{"formula": "CsFe2F7", "sg": "Pmc21", "xc": "r2SCAN+U", "magnetic moment per atom [μB per atom]": 0.00}
{"formula": "Cr3RhN", "sg": "P-4m2", "xc": "GGA-PBEsol", "enthalpy of formation [eV atom⁻¹]": -0.33}
{"formula": "hexagonal ZnTe", "sg": "P63mc", "experiment": "ZnTe (cubic, F-43m): formation enthalpy -120 kJ/mol", "xc": "HSEsol", "enthalpy of formation [eV atom⁻¹]": -0.58}
{"formula": "K3Na2Co2F12", "sg": "Cm", "xc": "r2SCAN+U", "average volume per atom [Å^3/atom]": 14.4}
{"formula": "HgCdBeP3N7", "sg": "R3m", "xc": "r2SCAN meta-GGA", "mass per unit volume [g cm⁻³]": 5.94, "formation energy with respect to competing phases [meV/atom]": 449, "E_coh per atom [eV atom⁻¹]": 3.88, "DOS at the Fermi level [per eV per atom]": 0.25}
{"formula": "Fe2Ga3", "sg": "P4/m", "xc": "r2SCAN meta-GGA", "modulus of elasticity in shear [GPa]": 53, "Young's modulus (Y) [GPa]": 140}
{"formula": "gamma′-Fe4N", "sg": "Pm-3m", "case": "double counting: fixed, kelvin: 600", "xc": "PBEsol+DMFT at 600 K with a fixed double counting", "magnetic-ion share of the DMFT DOS at the gap edge where that share is smaller (0 if gapless or if a wide band sets the gap) [%]": 0.0}
{"formula": "HfAl3C3", "sg": "P63/mmc", "xc": "GGA-PBE", "modulus of elasticity in shear [GPa]": 142.1, "Young's modulus (Y) [GPa]": 340}
{"formula": "CeCrOsO6", "sg": "P312", "xc": "r2SCAN+U", "enthalpy of formation [eV atom⁻¹]": -2.38}
{"formula": "AlTaO4", "sg": "Pnc2", "xc": "r2SCAN meta-GGA", "modulus of elasticity in shear [GPa]": 100, "Young's modulus (Y) [GPa]": 261}
{"formula": "Tl2HgCl4", "sg": "P4/mmm", "xc": "a fit to the RPA's screening (on r2SCAN's bands)", "range-separation parameter μ [Å⁻¹]": 1.19}
{"formula": "rock-salt AgI", "experiment": "AgI (phase not stated): formation enthalpy -61.84 kJ/mol (298 K)", "xc": "HSEsol", "enthalpy of formation [eV atom⁻¹]": -0.30}